Simulation summary

| formula | method | remark | result |
|---|---|---|---|
| film of cubic C(100) on hexagonal MoTe₂(0001) | r²SCAN+rVV10 with HSE06 band edges | - | valence offset (film less substrate) -0.85 eV; conduction offset (film less substrate) 3.26 eV |
| film of monoclinic Te₂O₅(001) on cubic BP(110) | r²SCAN+rVV10 with HSE06 band edges | - | valence offset (film less substrate) -2.32 eV; conduction offset (film less substrate) -0.94 eV |
| film of tetragonal CdSnP₂(101) on tetragonal AgAlSe₂(101) | r²SCAN+rVV10 with HSE06 band edges | this method missed its lab check | valence offset (film less substrate) 0.39 eV; conduction offset (film less substrate) -0.73 eV |
| film of orthorhombic MgB₇(001) on rhombohedral Bi₂GeTe₄(0001) | r²SCAN+rVV10 with HSE06 band edges | this method missed its lab check | valence offset (film less substrate) -0.27 eV; conduction offset (film less substrate) 1.77 eV |
| film of orthorhombic FeSe₂(001) on GaSe(0001) (P6₃/mmc) | r²SCAN+rVV10 with HSE06 band edges | - | valence offset (film less substrate) -0.08 eV; conduction offset (film less substrate) -0.32 eV |
| P-3m1 La2O3(0001) on R-3m Bi2Te3(0001) | r²SCAN+rVV10 with HSE06 band edges | - | valence offset (film less substrate) -1.44 eV; conduction offset (film less substrate) 3.75 eV |
| I-42d MgGeAs2(101) on I-42d AgGaSe2(101), fit 2 | r²SCAN+rVV10 | this method missed its lab check | valence offset (film less substrate) 0.20 eV |
| P4/nmm Bi2OS2(001) on I4mm BaSrTi2O6(110) [perovskite (100)] | r²SCAN+rVV10 with HSE06 band edges | - | valence offset (film less substrate) 1.88 eV; conduction offset (film less substrate) -0.76 eV |
| film of tetragonal BaTiO₃(100) on hexagonal MoS₂(0001) | r²SCAN+rVV10 with HSE06 band edges | - | valence offset (film less substrate) -1.37 eV; conduction offset (film less substrate) 0.46 eV |
| film of cubic PbTiO₃(100) on rhombohedral MoS₂(0001) | r²SCAN+rVV10 with HSE06 band edges | - | valence offset (film less substrate) -0.38 eV; conduction offset (film less substrate) 0.90 eV |
| film of tetragonal Bi₂OS₂(001) on cubic SrF₂(110) | r²SCAN+rVV10 with HSE06 band edges | - | valence offset (film less substrate) 4.22 eV; conduction offset (film less substrate) -4.19 eV |
| film of cubic PbTe(110) on hexagonal MnTe(112̄0) | r²SCAN+rVV10 with HSE06 band edges | this method missed its lab check | valence offset (film less substrate) -0.23 eV; conduction offset (film less substrate) -1.09 eV |